Simulation summary

Task: estimate the r²SCAN+U result for SrAcFeReO₆ (No. 123).
Answer: B0 183 GPa